Computed values

Q: What does HSE06 hybrid DFT give for Mg2Cd2HgTe5 (magnesium cadmium mercury telluride) in #160 (at 4.5 GPa)?
A: The lattice constant a is 4.481 Å, the c-axis lattice parameter is 54.46 Å, the ρ is 5.848 g/cc, the mean NN distance is 2.728 Å, the minimum first-shell coordination distance d_min of Hg is 2.754 Å and the maximum distance from Hg to its first-shell neighbors is 2.756 Å.

Task: estimate the r2SCAN meta-GGA result for Mo4Cr in P-1.
Answer: lattice constant a 3.104 Å, unit-cell parameter b 5.128 Å, c-axis lattice parameter 5.131 Å, ρ 9.746 g/cc, mean NN distance 2.658 Å and mean nearest-neighbour (NN) distance of chromium for a coordination number of 8 2.660 Å

Q: What does r2SCAN meta-GGA give for Cd2SnPbGe2P2As2 in #1 (-0.8% biaxial strain in the (100) plane)?
A: The lattice constant a is 6.397 Å, the unit-cell parameter b is 6.498 Å, the c-axis lattice parameter is 6.598 Å, the ρ is 6.207 g/cc, the mean NN distance is 2.518 Å and the minimum first-shell coordination distance d_min of P is 2.421 Å.

Task: estimate the r2SCAN meta-GGA result for Mg2SiO4 in #164.
Answer: lattice constant a 5.925 Å, c-axis lattice parameter 4.774 Å, ρ 3.219 g/cc, mean NN distance 1.767 Å, minimum first-shell coordination distance d_min of Si 1.616 Å and maximum distance from Si to its first-shell neighbors 1.656 Å
In experiments on Mg2SiO4 (forsterite, Pnma), the density is 3.21 g/cm³ (given as specific gravity).

Q: What does r2SCAN meta-GGA give for Pb2GeSn in #25 (at 4.5 GPa)?
A: The lattice constant a is 4.429 Å, the unit-cell parameter b is 4.477 Å, the c-axis lattice parameter is 12.94 Å, the ρ is 7.841 g/cc, the mean NN distance is 2.700 Å and the minimum first-shell coordination distance d_min of Sn is 2.639 Å.

Task: estimate the r2SCAN meta-GGA result for Mg3ZnO4 in Pmm2 (+3% biaxial strain in the (001) plane).
Answer: lattice constant a 3.584 Å, unit-cell parameter b 4.346 Å, c-axis lattice parameter 5.809 Å, ρ 3.713 g/cc, mean NN distance 1.999 Å and minimum first-shell coordination distance d_min of Mg 1.993 Å

Q: What does r²SCAN+rVV10 give for TiSnTe4 (titanium tin telluride) in #156 (+1.5% biaxial strain in the (0001) plane)?
A: The lattice constant a is 4.032 Å, the c-axis lattice parameter is 13.12 Å, the ρ is 6.083 g/cc, the mean NN distance is 2.870 Å, the minimum first-shell coordination distance d_min of Te is 2.813 Å and the maximum distance from Te to its first-shell neighbors is 2.930 Å.

Q: What does HSE06 hybrid DFT give for In3AlSb4 (indium aluminum antimonide) in #38?
A: The lattice constant a is 4.563 Å, the unit-cell parameter b is 9.123 Å, the c-axis lattice parameter is 12.89 Å, the ρ is 5.314 g/cc, the mean NN distance is 2.753 Å and the mean nearest-neighbour (NN) distance of indium for a coordination number of 4 is 2.820 Å.